{"compound": "interstitial O in a stack of orthorhombic Hf0.5Zr0.5O2 between W(001) electrodes", "system": "1.6 Å from the electrode's outer plane at interface 2, 7.5×10¹³ per cm²", "method": "PBEsol", "remark": "one site in one model", "number of Bader electrons that the electrode gains from the defect": -0.89, "Bader charge of the O atom [e]": -1.27}
{"compound": "interstitial H in a stack of amorphous HfO2 between W(110) electrodes with 6.2 more O per nm²", "system": "1.2 Å from the electrode's outer plane at interface 1, 8.8×10¹³ per cm²", "method": "r2SCAN", "remark": "one site in one model", "number of Bader electrons that the electrode gains from the defect": -0.33, "length of the H atom's shortest bond, to W [Å]": 1.85, "Bader charge of the H atom [e]": -0.42}
{"compound": "Mo on Al's site in a stack of amorphous Al2O3 between Mo(110) electrodes", "system": "2.3 Å from the outermost electrode plane at interface 1, site bonded to 4 O, 8.9×10¹³ cm⁻²", "method": "HSE06", "remark": "one site in one model; the defect moves or rebonds away from this site; includes another atom's leaving its site", "number of Bader electrons that the electrode gains from the defect": 0.05, "Bader charge of the Mo atom [e]": 1.59}
{"compound": "interstitial O in a stack of amorphous ZrO2 between TiN(001) electrodes", "system": "1.9 Å from the electrode's outer plane at interface 1, 8.6×10¹³ per cm²", "method": "r2SCAN", "remark": "one site in one model; includes another atom's leaving its site", "number of Bader electrons that the electrode gains from the defect": -0.09, "length of the O atom's shortest bond, to Zr [Å]": 2, "Bader charge of the O atom [e]": -1.30}
{"compound": "Ti_Hf substitution in the Ti3AlC(001)/amorphous HfO2/Ti3AlC(001) sandwich", "system": "interface 1, 2.2 Å from the electrode's outermost plane, site bonded to 1 Al and 5 O, 7.2×10¹³ /cm²", "method": "LAK", "remark": "one site in one model", "number of Bader electrons that the electrode gains from the defect": -0.22, "Bader charge of the Ti atom [e]": 1.78}
{"compound": "V_O in TiN(111)/a-HfO2/TiN(111) with 5.2 additional O/nm²", "system": "4-fold Hf-coordinated site in a-HfO2, 3.6 Å from the electrode's outermost plane at interface 1, 8.6×10¹³ cm⁻²", "method": "LAK", "remark": "one site in one model", "number of Bader electrons that the electrode gains from the defect": 0.10}
{"compound": "N_O substitution in the TaN(001)/amorphous HfO2/TaN(001) sandwich", "system": "interface 1, 2.1 Å from the electrode's outermost plane, site bonded to 3 Hf and 1 Ta, 8.0×10¹³ /cm²", "method": "r2SCAN", "remark": "one site in one model", "number of Bader electrons that the electrode gains from the defect": -0.36, "length of the N atom's shortest bond, to Ta [Å]": 2.07, "Bader charge of the N atom [e]": -1.74}
{"compound": "V_O in TiN(001)/a-SiO2/TiN(001) with 1.7 additional O/nm²", "system": "2-fold Si-coordinated site in a-SiO2, 3.9 Å from the electrode's outermost plane at interface 1, 8.6×10¹³ cm⁻²", "method": "LAK", "remark": "one site in one model", "number of Bader electrons that the electrode gains from the defect": 0.03}
{"compound": "extra N atom at an interstitial site in a stack of monoclinic HfO2(010) between Mo(110) electrodes", "system": "1.4 angstrom from the electrode's outer atomic plane at interface no. 1, 9.4×10¹³ per square centimetre", "method": "HSE06", "remark": "one site in one model", "number of Bader electrons that the electrode gains from the defect": -1.27, "Bader charge of the N atom [e]": -1.67}
{"compound": "V_O in an amorphous-Al2O3 stack between TaN(001) electrodes", "system": "interface 1, 1.9 Å from the electrode's outermost plane, site bonded to 2 Al and 1 Ta, 8.0×10¹³ /cm²", "method": "r2SCAN", "remark": "one site in one model; unstable Bader basins", "number of Bader electrons that the electrode gains from the defect": 0.73}
{"compound": "extra F atom at an interstitial site in an Ru(0001)/a-Al2O3/Ru(0001) sandwich", "system": "2.2 angstrom from the electrode's outer atomic plane at interface no. 1, 10.5×10¹³ per square centimetre", "method": "PBEsol", "remark": "one site in one model", "number of Bader electrons that the electrode gains from the defect": -0.58, "Bader charge of the F atom [e]": -0.84}
{"compound": "interstitial H in a stack of orthorhombic Hf0.5Zr0.5O2 between TiN(111) electrodes", "system": "1.8 angstrom from the electrode's outer atomic plane at interface no. 2, 6.3×10¹³ per square centimetre", "method": "LAK", "remark": "one site in one model", "number of Bader electrons that the electrode gains from the defect": -0.15, "Bader charge of the H atom [e]": -0.70}